Computed values

We ran DFT-HSE06 on Cd4Zn6Se3STe6 (Cm) (remark: doubtful: it includes the strain energy of another functional's geometry) and found that its mixing enthalpy with respect to R3m Cd2Zn3S2Te3 and R3m Cd2Zn3Se2Te3 is 5.168 meV atom⁻¹.